Calculated properties

| compound | symmetry | system | theory | remark | result |
|---|---|---|---|---|---|
| monoclinic N1 O1 Sc2 (001) | C2/c | 6.7 Å film | r²SCAN+D3(BJ) | - | N(E) within ~0.2 eV of EF 0.314 states/eV per atom |
| Ti4MoIr5 | P4/mmm | - | hybrid DFT (HSE06) | - | N(E) within ~0.2 eV of EF 0.545 states/eV per atom |
| hexagonal Cu2 Ti1 (10-10) | P63/mmc | 12.5 Å film | hybrid DFT (HSE06) | - | N(E) within ~0.2 eV of EF 0.393 states/eV per atom; spin polarization around the Fermi energy -7.42 %; maximum spin magnetic moment on a single atom 1.539 μB |
| Ta3TiVC5 | I4mm | - | DFT (r2SCAN) | - | N(E) within ~0.2 eV of EF 0.388 states/eV per atom |
| Mg3Ir2RhIn3 | P-62m | (10-10) surface, 19.9 Å film | DFT (PBEsol) | - | N(E) within ~0.2 eV of EF 0.425 states/eV per atom |
| BaCu2Si | Pmmn | (010) surface, 13.1 Å film | DFT (r2SCAN) | - | N(E) within ~0.2 eV of EF 0.326 states/eV per atom |
| orthorhombic B4 Nb2 Sc1 (010) | Immm | 6.7 Å film | DFT (r2SCAN) | - | N(E) within ~0.2 eV of EF 0.633 states/eV per atom |
| tetragonal Co1 Fe6 | I4/mmm | - | DFT (r2SCAN) | - | N(E) within ~0.2 eV of EF 0.558 states/eV per atom; spin polarization around the Fermi energy -56.10 %; maximum spin magnetic moment on a single atom 2.901 μB |
| hexagonal Co6 Si6 Ta1 (10-11) | P6/mmm | 10.9 Å film | r²SCAN+rVV10 | - | N(E) within ~0.2 eV of EF 0.546 states/eV per atom |
| rhombohedral Co1 Ni1 Pt1 Si3 (11-20) | R3m | 5.6 Å film | DFT (PBEsol) | doubtful: the cells may differ in a second way, such as a distortion that only some of them made, so their differences needn't come from the stated change | N(E) within ~0.2 eV of EF 0.648 states/eV per atom |
| Al3 Mo1 Ti2 | - | (100)-oriented film, about 8 Å thick (on the ordered crystal's own axes), with Ga for the outermost Al | DFT (LDA) | - | N(E) within ~0.2 eV of EF 0.567 states/eV per atom |
| TaCo2Ni | I-4m2 | (100) surface, 3.6 Å film | PBEsol+SOC | - | N(E) within ~0.2 eV of EF 1.233 states/eV per atom; maximum spin magnetic moment on a single atom 0.760 μB; maximum on-site orbital magnetic moment (absolute value) 0.032 μB |